compound & symmetry & functional & remark & maximum zone-center phonon frequency (no LO-TO splitting) [cm-1] \\
\hline
YNbN$_{2}$O & Pmc2$_{1}$, orthorhombic & PBEsol & without LO-TO splitting & 851 \\